Calculations on a (100) surface slab of SiTi (t ≈ 10 Å, outermost Si atoms replaced with V) with DFT (PBEsol) (remark: doubtful) yield a density of states within about 0.2 eV of the Fermi level of 0.923 states/eV per atom.